Formula; Space group; Method; Result
RbCaPbF7; Cmcm; DFT (r2SCAN); "2p-projected electron count per F site in the occupied bands 5.6; occupied F 2p band center relative to the valence band maximum -1.35 eV"
Cs₂Rb₃F₆; #12; DFT (r2SCAN); "5p-projected electron count per Cs site in the occupied bands 5.9; centre of gravity of the occupied Cs 5p states with respect to the Fermi energy -5.00 eV; 4p-projected electron count per Rb site in the occupied bands 6.0; centre of gravity of the occupied Rb 4p states with respect to the Fermi energy -7.25 eV; 2p-projected electron count per F site in the occupied bands 5.7; centre of gravity of the occupied F 2p states with respect to the Fermi energy -0.57 eV"
Ra₃MgTa₂O₉; #164; DFT (r2SCAN); "5d-projected electron count per Ta site in the occupied bands 2.4; occupied Ta 5d band center relative to the valence band maximum -3.06 eV; 2p-projected electron count per O site in the occupied bands 5.1; occupied O 2p band center relative to the valence band maximum -1.74 eV"
TlCd3(CO3)4; R32; DFT (r2SCAN); "2p-projected electron count per C site in the occupied bands 1.4; occupied C 2p band center relative to the valence band maximum -7.00 eV; 2p-projected electron count per O site in the occupied bands 4.8; occupied O 2p band center relative to the valence band maximum -4.29 eV"